Simulation summary

r2SCAN+U gives the (110) surface of ZnMo2O4 (space group Fd-3m) (ending in 0.5 O (out of MoO2) over ZnMoO2, from the bulk band edges) a VBM depth below vacuum of 5.58 eV.
r2SCAN+rVV10 gives C24H28Nd2O26(110) (space group #2) (outermost layer O (out of 4 O), subsurface 3 H (out of CH4O), CHO (out of CH4O), 3 O (out of 4 O) and H, from the bulk band edges) (remark: 4f levels left out) a VBM depth below vacuum of 5.27 eV.
HSE06 predicts that AgCd2InS4(010) (space group #8) (outermost layer AgCd2InS4, subsurface AgCd2InS4, from the bulk band edges) has a VBM depth below vacuum of 5.99 eV.
HSE06 gives CaZn2As2(10-11) (space group #164) (outermost layer Zn, subsurface As, from the bulk band edges) a VBM depth below vacuum of 4.07 eV.
HSE06 gives Mg3MoN4(010) (space group #31) (outermost layer Mg2N2, subsurface MgMoN, from the bulk band edges) a VBM depth below vacuum of 5.58 eV.
HSE06 predicts that La3AlCrS7(10-1) (space group #4) (outermost layer 0.5 S (out of LaS), subsurface half a layer of Cr, S, S, LaS0.5 (out of LaS) and LaS, from the bulk band edges) has a VBM depth below vacuum of 5.38 eV.
HSE06 predicts that PdTe2O5(11-2) (space group #15) (outermost layer O, subsurface O and O, from the bulk band edges) has a VBM depth below vacuum of 5.31 eV.
r2SCAN+U predicts that CuMnSbO6(100) (space group #102) (outermost layer 3 O, subsurface CuMnSb, pattern: 1 of 2 that end so, from the bulk band edges) has a VBM depth below vacuum of 7.93 eV.
HSE06 gives double perovskite Ba2DyNbO6(111) (outermost layer half a layer of Dy, subsurface BaO3, from the bulk band edges) (remark: 4f levels left out) a VBM depth below vacuum of 3.77 eV.
r²SCAN predicts that β-OsP4(111) (space group #2) (outermost layer P, subsurface P and Os, from the bulk band edges) has a VBM depth below vacuum of 5.36 eV.
HSE06 predicts that Rb4P21I(110) (space group #63) (outermost layer half a layer of P, subsurface I, from the bulk band edges) has a VBM depth below vacuum of 5.12 eV.
HSE06 predicts that the (201) surface of VMoO5 (space group P4/n) (ending in O over O (out of VO2), VO (out of VO2) and O, from the bulk band edges) has a VBM depth below vacuum of 7.87 eV.